First-principles data

MgZn3S2Te2 [#38] was studied in SCAN+rVV10, where its harmonic average of the effective mass of holes over crystal directions equals 0.343 mₑ.